Computed values

crystal & symmetry & system & method & remark & result \\
\hline
TiZrSe$_2$Te$_2$ & Pm & two-dimensional (2D) nanosheet, 1-layer & HSE06+D3(BJ) & doubtful & density of states within about 0.2 eV of the Fermi level 0.110 states/eV per atom \\
Fe$_2$USi$_2$ (100) surface & I4/mmm & 7.8 Å slab & vdW-DF-cx+SOC & doubtful & density of states within about 0.2 eV of the Fermi level 1.422 states/eV per atom; largest spin moment on one atom 1.303 μB; largest orbital moment on one atom, in size 1.099 μB \\
SnW$_2$TaS$_8$ & Cm & two-dimensional (2D) nanosheet, 2-layer stack & mBEEF & - & density of states within about 0.2 eV of the Fermi level 0.291 states/eV per atom \\
RhCr (100) surface & Cmmm & 5.7 Å slab & vdW-DF-C09 & - & density of states within about 0.2 eV of the Fermi level 1.132 states/eV per atom \\
Zr$_6$C$_5$ (110) surface & C2/m & 9.5 Å slab & DFT (r2SCAN) & - & density of states within about 0.2 eV of the Fermi level 0.411 states/eV per atom \\
TiZrMg$_2$ & P4mm & - & DFT (LDA) & - & density of states within about 0.2 eV of the Fermi level 0.682 states/eV per atom; mean Fermi velocity 3.211 10⁵ m/s \\
Sc2SeS & R3m & (11-20) surface, 9.1 Å film & hybrid DFT (HSE06) & - & density of states within about 0.2 eV of the Fermi level 0.397 states/eV per atom \\
Pd$_3$Ta (100) surface & P2$_1$/m & 9.5 Å slab & r²SCAN+SOC & - & density of states within about 0.2 eV of the Fermi level 0.563 states/eV per atom \\
ZnZr$_2$Mg$_2$ & - & (001) thin film, ca. 10 Å thick, in the ordered crystal's own setting, outermost Mg sites occupied by In & vdW-DF2 & - & density of states within about 0.2 eV of the Fermi level 1.214 states/eV per atom \\
Sn$_2$Ag$_4$Ba$_3$ (010) surface & C2/m & 4.8 Å slab & DFT (LDA) & - & density of states within about 0.2 eV of the Fermi level 0.556 states/eV per atom \\
Ru$_3$Nb$_2$Ti (110) surface & P4/mmm & 10.7 Å slab & DFT (LDA) & - & density of states within about 0.2 eV of the Fermi level 0.930 states/eV per atom \\
Al$_5$Ni$_2$RhRu$_2$ (110) surface & P4mm & 4.2 Å slab & vdW-DF-C09 & - & density of states within about 0.2 eV of the Fermi level 0.827 states/eV per atom \\
ZnAg$_2$F$_5$ (001) surface & Cmcm & 10.6 Å slab & DFT (r2SCAN) & - & density of states within about 0.2 eV of the Fermi level 0.644 states/eV per atom \\
InSn2Te4 & I-42d & (110) surface, 3.7 Å film & WC & - & density of states within about 0.2 eV of the Fermi level 0.689 states/eV per atom \\
PdPt$_8$ & - & (110) thin film, film thickness ~12 Å, {100}-oriented with respect to the parent cubic axes & DFT-PBEsol & - & density of states within about 0.2 eV of the Fermi level 1.841 states/eV per atom \\
AgIr$_2$Mg$_3$ (110) surface & P4/mmm & 9.0 Å slab & optB88-vdW & - & density of states within about 0.2 eV of the Fermi level 0.477 states/eV per atom \\
Ni$_3$Sr$_2$ (10-10) surface & P-3m1 & 10.5 Å slab & DFT (r2SCAN) & doubtful: the cells may be in different spin or electronic states, so their differences needn't come from the stated change & density of states within about 0.2 eV of the Fermi level 1.134 states/eV per atom \\
Hf2ZrN & Cmmm & (100) surface, 7.2 Å film & DFT-PBEsol & - & density of states within about 0.2 eV of the Fermi level 0.918 states/eV per atom \\
GdBi (gadolinium bismuthide) & Fm-3m & - & hybrid DFT (HSE06) & - & density of states within about 0.2 eV of the Fermi level 0.095 states/eV per atom; largest spin moment on one atom 6.896 μB \\
In8Sn & I4/mmm & (110) surface, 20.4 Å film & DFT (LDA) & doubtful & density of states within about 0.2 eV of the Fermi level 0.469 states/eV per atom \\
Sn$_6$CuAu$_3$Ni$_2$ (11-20) surface & P-31m & 7.2 Å slab & vdW-DF-cx & - & density of states within about 0.2 eV of the Fermi level 0.554 states/eV per atom \\
Ru$_2$LaSb$_2$ & - & (101) thin film, ca. 8 Å thick, in the ordered crystal's own setting, outermost Sb sites occupied by Bi & DFT-PBEsol & - & density of states within about 0.2 eV of the Fermi level 0.742 states/eV per atom \\
In$_6$NiMgSr$_2$ & P-3m1 & - & BEEF-vdW & - & density of states within about 0.2 eV of the Fermi level 0.541 states/eV per atom \\
ZrMgSb (100) surface & P4/nmm & 10.8 Å slab & hybrid DFT (HSE06) & - & density of states within about 0.2 eV of the Fermi level 0.335 states/eV per atom \\
CuAg$_8$ & P-31m & - & HSE03 & - & density of states within about 0.2 eV of the Fermi level 0.215 states/eV per atom \\
Hf2PtAu & - & (001) film, about 13 Å thick (on the ordered crystal's own axes), with Sc for the outermost Hf & hybrid DFT (HSE06) & - & density of states within about 0.2 eV of the Fermi level 0.435 states/eV per atom \\
Ir$_3$Hf$_2$Mg & P4/mmm & - & DFT-PBEsol & doubtful & density of states within about 0.2 eV of the Fermi level 0.456 states/eV per atom \\
Al$_2$Sr$_3$Ge$_2$ & - & (010) thin film, ~7 Å thick, outermost Al replaced by Ga & DFT-PBEsol & - & density of states within about 0.2 eV of the Fermi level 0.620 states/eV per atom \\
Hf$_2$GeN (11-20) surface & P6$_3$/mmc & 4.8 Å slab & DFT (r2SCAN) & - & density of states within about 0.2 eV of the Fermi level 0.488 states/eV per atom \\
Zr4C2SbS & P-6m2 & (11-20) surface, 8.5 Å film & r²SCAN+SOC & - & density of states within about 0.2 eV of the Fermi level 0.497 states/eV per atom \\
Ti8Nb & I4/mmm & (001) surface, 6.0 Å film & DFT-PBEsol & - & density of states within about 0.2 eV of the Fermi level 1.959 states/eV per atom \\
Ni$_3$Fe$_2$Mn (100) surface & C2/m & 11.1 Å slab & DFT-PBEsol & doubtful & density of states within about 0.2 eV of the Fermi level 1.381 states/eV per atom; spin polarisation near the Fermi level -26.65 %; largest spin moment on one atom 2.775 μB \\